First-principles data

- reaction Ru(cod)(CO)3* → Ru(cyclo[CCH2CH2CHCHCH2CH2CH])(CO)3* + H* on Ru(0001) precovered with 7.5 CO per nm², 1.59 nm² cell, cod: 1,5-cyclooctadiene: harmonic transition-state theory on optB88-vdW//rev-vdW-DF2 (remark: the same calculation in rev-vdW-DF2 missed its lab check on clean surfaces' barriers; may be too fast, as any rise to the separated fragments isn't counted) log10 of the reactive sticking coefficient at 300 °C, neglecting site blocking by the layer 0.0
- dissociation of adsorbed HCHO into adsorbed CH2 and O on Cl-precovered Ir(111) (7.8 Cl atoms per nm²), 1.03 nm² cell: harmonic transition-state theory on r2SCAN+rVV10//rev-vdW-DF2 (remark: the same calculation in rev-vdW-DF2 missed its lab check on clean surfaces' barriers; the barrier may be too high, as the path starts above the reactants' lowest state; the search may have missed a lower arrangement of the layer; a lower path, on which other bonds change too, may exist) log10 of the reactive sticking coefficient at 300 °C, neglecting site blocking by the layer -20.6
- the reaction MoHCp(CO)3* → MoH(CO)3* + (Cp)* on Mo(110) precovered with 11.4 O per nm², 1.75 nm² cell: harmonic transition-state theory on optB88-vdW//rev-vdW-DF2 (remark: the same calculation in rev-vdW-DF2 missed its lab check on clean surfaces' barriers; the layer has a lower arrangement that the search missed; the barrier may be far too high, as the path may not begin at the reactant's lowest pose; the layer rearranges into a higher form than its reference, and a lower one may exist; DFT didn't follow the whole path; may be too fast, as any rise to the separated fragments isn't counted) log10 of the reactive sticking coefficient at 300 °C, neglecting site blocking by the layer -17.7
- dissociation of adsorbed RuCl4 into adsorbed RuCl3 and Cl on the H-covered, Al-terminated RuAl(100) surface (16.7 H nm⁻²), 1.07 nm² cell: harmonic transition-state theory on RPBE//rev-vdW-DF2 (remark: the layer rearranges into a higher form than its reference, and a lower one may exist; any barrier to entering the layer is left out; may be too fast, as any rise to the separated fragments isn't counted) log10 of the reactive sticking coefficient at 300 °C, neglecting site blocking by the layer 0.0
- AlCl3* → AlCl2* + Cl* on Al/Ni-terminated NiAl(110) with 8.5 preadsorbed CO per nm², 0.94 nm² cell: harmonic transition-state theory on r2SCAN+rVV10//rev-vdW-DF2 (remark: the same calculation in rev-vdW-DF2 missed its lab check on clean surfaces' barriers; the barrier may be too high, as the path starts above the reactants' lowest state; the saddle has no imaginary mode on a rigid slab; any barrier to entering the layer is left out; may be too fast, as any rise to the separated fragments isn't counted) log10 of the reactive sticking coefficient at 300 °C, neglecting site blocking by the layer -3.7
- the reaction AlI3* → AlI2* + I* on Al-terminated γ-TiAl(110) precovered with 4.4 N(CH3)2 per nm², 1.37 nm² cell: harmonic transition-state theory on RPBE//rev-vdW-DF2 (remark: the saddle has no imaginary mode on a rigid slab; the layer rearranges into a higher form than its reference, and a lower one may exist; any barrier to entering the layer is left out; may be too fast, as any rise to the separated fragments isn't counted) log10 of the reactive sticking coefficient at 300 °C, neglecting site blocking by the layer -27.5
- the reaction BH3* → BH2* + H* on Rh(111) precovered with 1.3 hfac per nm², 1.57 nm² cell, hfac: hexafluoroacetylacetonate: harmonic transition-state theory on r2SCAN+rVV10//rev-vdW-DF2 (remark: the same calculation in rev-vdW-DF2 missed its lab check on clean surfaces' barriers; any barrier to entering the layer is left out; the slab's lower magnetic state isn't used) log10 of the reactive sticking coefficient at 300 °C, neglecting site blocking by the layer 0.0
- reaction Cu(hfac)(cod)* → Cu(cyclo[CH2CH2CHCHCH2CHCHCH])(hfac)* + H* on Al-terminated θ-CuAl2(001) precovered with 21.9 Cu per nm², 1.83 nm² cell, cod: 1,5-cyclooctadiene, hfac: hexafluoroacetylacetonate: harmonic transition-state theory on optB88-vdW//rev-vdW-DF2 (remark: the same calculation in rev-vdW-DF2 missed its lab check on clean surfaces' barriers; the barrier may be far too high, as the path may not begin at the reactant's lowest pose; counts from the reactant's rearranged layer; the top may be too high, as its layer is in a higher form than the reactant's; the layer is metastable; may be too fast, as any rise to the separated fragments isn't counted) log10 of the fraction of gas-phase collisions with the surface that lead to reaction at 300 °C 0.0
- the reaction Si2H6* → SiH3SiH2* + H* on Co/Si-terminated CoSi(100) precovered with 8.5 Cl per nm², 1.17 nm² cell: harmonic transition-state theory on RPBE//rev-vdW-DF2 (remark: the layer rearranges into a higher form than its reference, and a lower one may exist) log10 of the reactive sticking coefficient at 300 °C, neglecting site blocking by the layer -25.5
- reaction ScCp3* → Sc(cyclo[CCHCHCHCH])Cp2* + H* on Al/Sc-terminated Al3Sc(111) precovered with 6.9 H per nm², 2.03 nm² cell: harmonic transition-state theory on r2SCAN+rVV10//rev-vdW-DF2 (remark: the same calculation in rev-vdW-DF2 missed its lab check on clean surfaces' barriers; the surface itself rearranges; the search may have missed a lower arrangement of the layer; any barrier to entering the layer is left out; only an estimate, as no saddle converged; may be too fast, as any rise to the separated fragments isn't counted) log10 of the reactive sticking coefficient at 300 °C, neglecting site blocking by the layer -2.2
- the reaction SiH3N(CH3)2* → N(CH3)2* + SiH3* on Si-terminated CoSi2(111) precovered with 5.4 Co per nm², 1.12 nm² cell: harmonic transition-state theory on optB88-vdW//rev-vdW-DF2 (remark: the same calculation in rev-vdW-DF2 missed its lab check on clean surfaces' barriers; may be too fast, as any rise to the separated fragments isn't counted) log10 of the fraction of gas-phase collisions with the surface that lead to reaction at 300 °C 0.0